First-principles data

When a C–vacancy defect pair (C$_{Si}$–Vac$_{Si}$) in 4H-silicon carbide (Si(h)–Si(h) pair, M = 1 μB (q = +1), M = 0 μB (q = 0)) is calculated with DD-r2SCAN (remark: the same atoms are lower as another defect; may be a broken-symmetry spin state; the spin is unsure; such values missed their lab check), the vertical emission energy if radiative (electron capture at charge +1) is 2.10 eV and the vertical photoionization energy (hole release from charge +1) is 1.40 eV.

When an O atom (bonded to 1 Ga and 2 Zn; 2.72 Å from the defect) at an O vacancy holding one H (charge -1; as H on metal; the missing O was bonded to 2 Ga and 1 Zn; nearest metals Ga at 1.8 Å, Ga at 1.8 Å, Zn at 2.4 Å, Zn at 3.0 Å and Zn at 3.3 Å) in amorphous Ga-Zn oxide (Ga:Zn = 1:1) is calculated with r2SCAN (remark: such values missed their lab check; a learned potential made the glass; metals trap two of the electrons), the quadrupole coupling C_Q of ¹⁷O is 5.28 MHz and the field-gradient asymmetry η is 0.39.

We ran LAK on r2SCAN geometries on an O atom (bonded to 2 Ga and 1 Zn; 3.73 Å from the defect) at an O vacancy holding one H (charge -1; as H on metal; the missing O was bonded to 2 Ga and 2 Zn; nearest metals Ga at 1.6 Å, Ga at 2.1 Å, Zn at 2.4 Å, Zn at 3.3 Å and Zn at 3.4 Å) in amorphous Ga-Zn-O with Ga:Zn = 2:1 (remark: such values missed their lab check; a learned potential made the glass; metals trap two of the electrons; includes a lasting rearrangement of the glass) and found that its quadrupole coupling C_Q of ¹⁷O is 4.36 MHz.

We ran rev-vdW-DF2//r2SCAN+rVV10 on MoCl$_5$ on the clean rutile TiO$_2$(110) surface (coverage 0.87 per nm², reacted: split into MoCl3 (on O and Ti) and 2 × Cl (on Ti), 2 Mo-Cl bonds opened) (remark: not checked against measurements; depends on the slab's thickness; other products may be lower) and found that its reactive adsorption energy from the gas (negative if exothermic) is -2.61 eV.

When the fragmentation of surface-bound Al(CH$_3$)$_2$Cl into Al(CH$_3$)Cl and CH$_3$ adsorbates on Al-terminated Al$_3$Ta(110) after preadsorption of 7.2 × 10¹⁴ Br atoms/cm² (simulation cell of 1.4 nm² in the surface plane) is calculated with rev-vdW-DF2 (remark: this method missed its lab check on clean surfaces' barriers; the barrier may be far too high, as the path may not begin at the reactant's lowest pose; the surface itself rearranges; counts from the reactant's rearranged layer; the top may be too high, as its layer is in a higher form than the reactant's; may include a further rebuilding of the surface; it binds differently on the clean surface; the clean surface's value is doubtful), the energy of the transition state less that on the clean surface, both relative to the gas is 1.86 eV.

When monoclinic (P21/c) Hf0.75Zr0.25O2 with Ga on 6.25% of the cation sites and compensating vacancies on 1.56% of the O sites (stress-free, one quasi-random Hf23Zr7Ga2O63 cell) is calculated with HSE06 on r2SCAN+rVV10 geometries (remark: not checked against measurements), the computed band gap (counting any defect levels) is 5.4 eV.

When the reaction Ir(MeCp)(cod)* + O* → Ir(cyclo[C(CH2)CHCHCHCH])(cod)* + OH* on Ir(211) precovered with 7.7 O per nm² (1.82 nm² cell, cod: 1,5-cyclooctadiene) is calculated with harmonic transition-state theory on RPBE//rev-vdW-DF2 (remark: an adsorbed state may be short-lived; may be too fast, as any rise to the separated fragments isn't counted), the log10 of the forward rate constant in s⁻¹ (200 °C, per site at unit coverages) is 2.0, the log10 of the forward rate constant in s⁻¹ (300 °C, per site at unit coverages) is 3.9 and the log10 of the forward rate constant in s⁻¹ (400 °C, per site at unit coverages) is 5.3.

We ran TASK on r2SCAN geometries on InAlP$_2$ (P-4m2) with 1.56% O substitution for P (3.4×10²⁰ cm⁻³) (periodically doped ordered alloy, neutral impurities, r2SCAN cell parameters from before doping, excluding SOC) (remark: not checked against measurements) and found that its shift of the valence band edge on doping (aligned at the host's cores) is -0.020 eV, its spectral weight kept by the valence band edge is 95 %, its share of the valence band edge on O is 0.2 %, its spin splitting of the valence band edge (minority minus majority) is 0.005 eV, its shift of the conduction band edge on doping (aligned at the host's cores) is 0.036 eV and its spectral weight kept by the conduction band edge is 90 %.

When an O atom (neighbours Zn at 1.97 Å (which has 4 O), In at 2.07 Å (5 O), Zn at 2.10 Å (5 O), Zn at 2.41 Å (4 O); 2.37 Å from the defect) at an O vacancy (charge +2; the missing O was bonded to 2 In and 2 Zn; nearest metals Zn at 2.3 Å, Zn at 2.3 Å, In at 2.7 Å, In at 3.0 Å and Zn at 3.0 Å) in amorphous In-Zn-O with In:Zn = 1:2 is calculated with r2SCAN (remark: not checked against measurements; a learned potential made the glass; without the cell's charged background, about 0.2 eV higher per unit of positive charge; with the core hole its sign may differ), the initial-state O 1s binding-energy shift (relative to its element's mean in the defect-free film) is 0.44 eV and the initial-state O 1s binding-energy shift (relative to the same atom without the defect) is 0.75 eV.

We ran LDA on a bilayer of GaSe-type GaInS2 (S-In-Ga-S from the bottom) on PtSe2 sliding from AbC AccA to AbC BaaB stacking (stacking written from the bottom layer up, anion sites capitalized, lattice mismatch fully accommodated by strain) (remark: not checked against measurements) and found that its peak interlayer shear stress (out of AbC AccA stacking) is 466 MPa.

When a B atom (bonded to 3 Cl, and to O of the surface) of intact adsorbed BCl3 on (100) surface of Si$_{0.5}$Ge$_{0.5}$ with each dimer capped by OH at silicon and H at germanium, the groups alternating sides along the row (adsorbed at a surface density of 0.82 × 10¹⁴ per cm²) is calculated with HSE06 ΔSCF on r2SCAN+rVV10 geometries (remark: not checked against measurements; one random arrangement of the alloy), the core-level B 1s binding-energy shift (relative to B bonded to 3 Cl in gaseous BCl3) is -2.19 eV.

We ran HSE06 ΔSCF on r2SCAN+rVV10 geometries on a surface O atom (bonded to 2 H and Hf; 0.2 Å above the adsorbate-free surface's top heavy atom) beside intact adsorbed TiI4 on hydroxylated m-HfO$_2$(-111) slab with 2.3 singly coordinated and 2.3 bridge-bonded OH groups per nm² of surface (adsorbed at a surface density of 0.76 × 10¹⁴ per cm²) (remark: its lab check passed, but had no case like this; a bond of the surface opens) and found that its core-level O 1s binding energy (from the vacuum level of the adsorbate-free surface, calibrated to one measured line) is 539.26 eV and its core-level O 1s binding-energy shift (relative to the substrate's own line) is 4.06 eV.

We ran HSE06 on r2SCAN+rVV10 geometries on polar orthorhombic ZrO$_2$ (space group 29) with a cation-site Ce fraction of 12.5% ((111)-oriented film at 0% epitaxial strain, biaxial, one Zr$_{28}$Ce$_4$O$_{64}$ special quasirandom structure, uniform switching in which polar layers become spacers and vice versa) (remark: not checked against measurements) and found that its switching barrier is 24.3 meV per formula unit.

When dissociation of adsorbed Al(CH$_3$)$_2$Cl into Al(CH$_3$)$_2$* and Cl* on the Al/Ni-terminated (110) surface of NiAl at an EtCp precoverage of 3.0 nm⁻² (simulation cell of 1.64 nm² in the surface plane) is calculated with RPBE//rev-vdW-DF2 (remark: it may split as it lands; getting through the layer probably has a higher barrier; the reactant is unbound in this method, so this means little), the activation barrier from the adsorbed reactant is 1.19 eV.

We ran PBEsol on vacancy-compensated Zn-doped Pca2₁ ZrO$_2$, Zn on 3.12% of cation sites and vacancies on 1.56% of O sites (film constrained in plane to the (001) net of the polar phase, biaxially strained by 0%, own lowest-energy orientation, alloy modeled by one Zr$_{31}$ZnO$_{63}$ SQS) (remark: not checked against measurements) and found that its energy relative to the polar Pca21 film is 0.0 meV per formula unit.

We ran rev-vdW-DF2 on the band of the symmetric Si-N stretch of N bonded to Hf and two Si (one mode per cell) at the reacting site after the step N-HfCl(NH2)2* + NH3 → N-Hf(NH2)3* + HCl (earlier: HfCl4 binds at N-H and loses Cl as HCl, then NH3 replaces the grafted group's Cl with NH2, releasing HCl (twice)) on β-phase Si$_3$N$_4$ (0001) surface with areal densities of 6.0 NH$_2$/nm² and 6.0 NH/nm² (lateral cell size 1.5 nm²) (remark: such values missed their lab check in r2SCAN+rVV10; the product may have lower forms; less sure, as it couples to atoms that were held) and found that its harmonic wavenumber is 808 cm-1.

When a C atom (bonded to H and 2 C, and to W of the surface; C-C 1.50 to 1.52 Å, C-surface W 2.24 Å; one of 2 alike) of intact adsorbed RuCp2 on bare W(110) surface (adsorbed at a surface density of 0.88 × 10¹⁴ per cm²) is calculated with r2SCAN ΔSCF on r2SCAN+rVV10 geometries (remark: its lab check passed, but had no case like this; partly dissociated, with a bond stretched by over 18%), the core-level C 1s binding energy (from the Fermi level, calibrated to one measured line) is 283.72 eV.

We ran r2SCAN+rVV10 on one He atom in amorphous GeSe (at one cell's bottleneck, centred 1.94 Å from the nearest atom of the undisturbed glass, closest contact He to Ge 2.47 Å, at the transition state) (remark: a learned potential made the glass) and found that its Bader charge of He is -0.05 e, its largest displacement of an atom of the glass is 0.61 Å and its strain energy of the glass is 0.24 eV.

We ran HSE06 on r2SCAN geometries on an In atom (bonded to 5 O; to 6 O without the defect; 3.60 Å from the defect) at interstitial H (charge -1; as a hydroxyl; nearest metals Ga at 2.4 Å, Ga at 2.5 Å, In at 2.6 Å, In at 2.9 Å and Ga at 3.3 Å) in amorphous In-Ga-Zn oxide (In:Ga:Zn = 3:2:1) (remark: such values missed their lab check, which had only other elements; a learned potential made the glass; metals trap two of the electrons, and in HSE06 such forms are almost never as stable as charge +1) and found that its quadrupole coupling C_Q of ¹¹⁵In is -175 MHz.

We ran r2SCAN on Mg-Ti co-doped wurtzite GaN with 16.7% Mg and 16.7% Ti on the cation sites (film orientation (0001), biaxial strain +2%, one Ga$_{32}$Mg$_8$Ti$_8$N$_{48}$ SQS, switching path: uniform, via layered hexagonal) (remark: not checked against measurements) and found that its switching barrier is 274.0 meV per formula unit, its energy of the reversed state relative to the start, with the dopants left in place is 1.2 meV per formula unit and its spontaneous polarization (half the charge switched along c) is 118.8 μC/cm².

When an unsupported (111) nanosheet comprising 6 cationic layers of orthorhombic Pca21-HfO$_2$ (polarization along c, 1 OH⁻ added on the face P points toward and 1 H⁺ on the face it points away from, 2 Y replacing Hf with 1 O vacancy per 45 Å² cell, dopants in the middle of the film) is calculated with r2SCAN on r2SCAN+rVV10 geometries (remark: not checked against measurements), the solution energy (taking up bixbyite Y2O3 and giving off monoclinic HfO2) is 0.363 eV per Y.

We ran r2SCAN+rVV10 on the reaction O-H* + SiH3(NiPr2) → O-SiH3* + HNiPr2 (first ligand exchange) on hydroxylated β-Ga$_2$O$_3$(010), with 5.8 terminal OH and 5.8 bridging OH per nm² (periodic cell with a 1.37 nm² cross section) and found that its zero-point correction to the adsorption energy before reaction is 0.01 eV.

When AlN (F-43m) (in shear on (111) along [-1-12], other stresses relaxed) is calculated with r2SCAN (remark: past the first instability in r2SCAN), the volume change (at 21% shear strain) is -0.8 %, the volume change (at 24.5% shear strain) is -1.1 %, the volume change (at 28% shear strain) is -1.4 %, the volume change (at 31.5% shear strain) is -1.9 %, the volume change (at 35% shear strain) is -2.5 % and the volume change (at 38.5% shear strain) is -3.3 %.

When titanium substituting for cobalt at the coincidence interface between Si-terminated CoSi$_2$(111) and Si-terminated 3C-SiC(111) (areal solute density 1/1.10 nm⁻², commensurate 9:13 surface cells, θ = 13.9°, ε(SiC) = 1.5%, 1.5%) is calculated with RPBE (remark: the same calculation in r2SCAN missed its lab check; an idealized interface, with no sites tried inside the SiC; may depend strongly on the coverage; includes a transfer of charge that parted faces wouldn't have), the Rice-Wang change in the work of separation per solute atom (negative if embrittling) (solute on the SiC fracture surface) is 0.68 eV.

When the gas-phase formation of SiI$_4$ and CH$_4$ from SiI$_3$CH$_3$ and HI by protonolysis is calculated with ωB97X-D3(BJ), the Si-I distance (new bond in the first product) is 2.40 Å, the Si-I Mayer bond order (new bond in the first product) is 1.23, the Hirshfeld charge on the Si in the first product is 0.15 e, the H-C distance (new bond in the second product) is 1.10 Å and the H-C Mayer bond order (new bond in the second product) is 1.00.

We ran optB88-vdW//rev-vdW-DF2 on atomic C adsorbed on Mo(110) precovered with 8.9 Cl per nm² (1.12 nm² cell) (remark: the same calculation in rev-vdW-DF2 missed its lab check on clean surfaces; the surface itself rearranges; the layer rearranges into a higher form than its reference, and a lower one may exist) and found that its formation energy (against CH4(g) and H2(g)) is 1.21 eV and its change in adsorption energy from the clean surface (positive if weaker) is 0.29 eV.

We ran PBEsol on the band of the antisymmetric Si-O stretch of O bonded to two Si (one mode per cell) at the reacting site after the step O-H* + SiMe3(NMe2) → O-SiMe3* + HNMe2 on Si(111) with each topmost Si atom capped by a single OH group (lateral cell size 1.2 nm²) (remark: not checked against measurements; an idealized termination; the product may have lower forms) and found that its infrared intensity (per cell, field normal to the surface) is 270 km/mol.

When a C atom (in C9H24HfN3; bonded to 3 H and N; 2.5 Å above the adsorbate-free surface's top heavy atom) of the adsorbed product of the step O-H* + Hf(NEtMe)4 → O-Hf(NEtMe)3* + HNEtMe on hydroxylated wurtzite ZnO(10-10), with 3.0 terminal OH, 3.0 bridging OH and 3.0 H$_2$O per nm² of surface (adsorbed at a surface density of 0.75 × 10¹⁴ per cm²) is calculated with PBEsol ΔSCF on r2SCAN+rVV10 geometries (remark: not checked against measurements; the product may have lower forms), the core-level C 1s binding-energy shift (relative to C bonded to 3 H and N in gaseous Hf(NEtMe)4, a mean over 4 such atoms) is -0.66 eV.

We ran PBEsol on r2SCAN geometries on Bi diffusing by the vacancy mechanism in ditungsten carbide (P-31m) (replacing tungsten, with a tungsten-site vacancy as its partner) (remark: the same calculation in r2SCAN missed its lab check) and found that its activation energy of diffusion at a fixed vacancy concentration is 2.09 eV.

We ran r2SCAN+rVV10 on a 3-atom Fe cluster on monolayer MoSe2 (remark: this method missed its lab check; reactions weren't searched for, so a lower one may exist) and found that its energy of a form that breaks surface bonds, relative to the lowest intact form is -3.15 eV.

When the reaction AsH3(g) + Cl* → AsH2* + HCl(g) (exchange with a surface group; the two bonds swap partners) at a surface Ge atom on Cl-covered Ge(001)-2×1 (2.56 nm² cell) is calculated with r2SCAN+rVV10 (remark: not checked against measurements; a higher saddle may lie on the way; the saddle covers only a later part of the step), the activation barrier (from the adsorbed state) is 0.61 eV, the transition-state energy (relative to the separated reactants) is 0.47 eV and the overall barrier (largest rise from any state to a later one, desorption included) is 0.61 eV.

We ran r2SCAN on a Zn atom (bonded to 4 O; 3.59 Å from the defect) at an O vacancy with one H 3.7 Å away (charge -1; as H on metal; the missing O was bonded to 4 In; the metals nearest to the vacant site are Ga at 1.7 Å, In at 1.7 Å, In at 1.8 Å, In at 3.2 Å and Zn at 3.6 Å) in amorphous In-Ga-Zn oxide (In:Ga:Zn = 4:1:1) (remark: such values missed their lab check; a learned potential made the glass; it may ionize in a larger cell; metals trap two of the electrons, and in HSE06 such forms are almost never as stable as charge +1) and found that its quadrupole coupling C_Q of ⁶⁷Zn is -36.1 MHz and its field-gradient asymmetry η is 0.86.